Simulation summary

the reaction Rh(CH3C(O)CHC(CH2)O)(C2H4)2* → Rh(C2H4)2* + CH3C(O)CHC(CH2)O* on Rh(100) / r²SCAN+rVV10//rev-vdW-DF2 (remark: the same calculation in rev-vdW-DF2 missed its lab check; the barrier may be too low, as DFT didn't follow the whole path; the saddle is mainly another motion than the bond's breaking) / activation barrier relative to the adsorbed reactant: 0.51 eV
amorphous Ga-Zn mixed oxide with a molar Ga-to-Zn ratio of 1:1, O atom (bonded to 2 Ga and 1 Zn at 1.84 to 1.94 Å), pristine, quenched model 7 / HSE06 on r²SCAN geometries (remark: such values missed their lab check; a learned potential made the glass) / ¹⁷O NMR quadrupolar coupling parameter C_Q: 4.29 MHz